r2SCAN predicts that Ti2CuZn (Fm-3m) has a magnetic moment per atom of 0.42 Bohr magnetons per atom.
optB86b-vdW gives TlBi2 (P-3m1) a magnetic moment per atom of 0.00 Bohr magnetons per atom.